Calculated properties

We ran HSE06 hybrid DFT on Nb3V3C5N (P4/mmm) and found that its E_form is -0.6 eV/atom.

When A15 Mo3Ir (+2% strain along [111], no Poisson relaxation) is calculated with r2SCAN meta-GGA, the electronic density of states near the Fermi level (within about 0.2 eV) is 1.069 states/eV per atom, the strain energy E_s is 7.932 meV per atom and the uniaxial stress (+ tensile, − compressive) is 8.038 GPa.

We ran r2SCAN meta-GGA on GaAlNP (R3m) ((0001) plane strained biaxially by -1%) and found that its unit cell dimension a is 3.484 angstrom, its lattice parameter c is 17.43 angstrom, its crystallographic density D_x is 3.852 g/cc, its mean nearest-neighbour distance is 2.026 angstrom, its shortest Ga–neighbor distance in the first coordination shell is 2.100 angstrom and its d_max from Ga to its first coordination shell is 2.321 angstrom.

When Al3N2P (P3m1) is calculated with DFT (PBEsol), the Debye temperature from elastic constants is 669.2 K.

We ran PET-OMat-S (machine-learned potential) on Co3IrSb4TeSe3 (R3) and found that its elastic constant C44 is 73.38 GPa, its highest zone-center phonon frequency of the computed cell is 256.2 cm⁻¹, its ΔE_mix vs. R3 Ir4Sb4TeSe3 and R3 Co4Sb4TeSe3 is -1.039 meV per atom, its ν_VRH is 0.244, its longitudinal sound speed in the polycrystalline material is 4.750 km/s and its polycrystalline transverse sound velocity is 2.765 km/s.

When Pr2Co3CuB4 (C222) is calculated with DFT (PBEsol), the total magnetic moment per atom is 0.4 μ_B/atom.

When ZrV5Au2 (P-4m2) is calculated with WC (remark: doubtful: it includes the strain energy of another functional's geometry), the ΔE_mix vs. Pm-3n V3Au and Pm-3n Zr3Au is 56.37 meV per atom.

When Na2AlF5 (P4/mmm) is calculated with PET-MAD-S 1.6+D3(BJ) (machine-learned potential), the V/N is 13 Å³/atom.

We ran HSE06 hybrid DFT on MgGa2TiO6 (R3) (on the lattice of MgAl2TiO6) and found that its mean nearest-neighbour distance is 1.876 angstrom and its average nearest-neighbor distance at the 6-coordinate Ga site is 1.962 angstrom.

When TaN (P-62m) is calculated with OFR2, the electronic density of states near the Fermi level (within about 0.4 eV) is 0.115 states/eV per atom.

When CuHf2As3 (P-4m2) (on the lattice of CuHf2Sb3) is calculated with r2SCAN meta-GGA, the mean nearest-neighbour distance is 2.828 angstrom and the mean first-shell distance at the As site is 2.907 angstrom.

When ZrTaGe2Si2 (C2/m) is calculated with PET-OMAD-S (machine-learned potential), the E_form is -0.4 eV/atom.

We ran Stillinger-Weber (force field) on Cd5S4Se (Cm) (+4.5% uniaxial strain along [010]) and found that its strain energy E_s is 14.87 meV per atom and its uniaxial stress (+ tensile, − compressive) is 4.096 GPa.

When Ca2Cu2NAs (P-6m2) is calculated with HSE06 hybrid DFT, the lowest zone-center optical phonon frequency (negative if imaginary) is -164.5 cm⁻¹.

We ran r2SCAN meta-GGA on TlInCd2F4Cl2 (I4mm) (under an applied pressure of 1 GPa) and found that its volume strain ε_V is -2.228 %.

We ran DFT (PBEsol) on zinc-blende beryllium telluride and found that its V/N is 22 Å³/atom.

We ran rev-vdW-DF2 on PbCl4 (lead(IV) chloride) (C2/c) (under an applied pressure of 3 GPa) and found that its V/N is 25 Å³/atom.

We ran r2SCAN meta-GGA on KTaO3 (KTO) (R-3) and found that its highest zone-center phonon frequency of the computed cell is 791.1 cm⁻¹.

When NaAgYInI6 (R3) (+2% biaxial strain parallel to (0001), zero out-of-plane strain) is calculated with DFT (PBEsol) (remark: without LO-TO splitting), the highest Γ-point phonon frequency is 152 cm⁻¹.

When CaTiF6 (calcium hexafluorotitanate) (Fm-3m) (+1% [110] uniaxial strain) is calculated with r2SCAN meta-GGA, the strain energy E_s is 0.187 meV per atom and the uniaxial stress (+ tensile, − compressive) is 0.346 GPa.

When LaInTe2 (R3m) is calculated with DFT-LDA, the V/N is 35 Å³/atom.

When Pd2Sn2Se5S (Cm) is calculated with DFT-LDA (remark: doubtful: it includes the strain energy of another functional's geometry), the ΔE_mix vs. C2/m PdSnSe3 and C2/m PdSnS3 is -1.419 meV per atom.

When Cr3Al (Pm-3n) (in the Cr3Si lattice) is calculated with AM05, the electronic density of states near the Fermi level (within about 0.2 eV) is 0.636 states/eV per atom and the maximum local spin moment is 0.000 Bohr magnetons.

When Pd2In (R3m) is calculated with BEEF-vdW (remark: doubtful), the Fermi-surface average of v_F is 6.037 10⁵ m/s.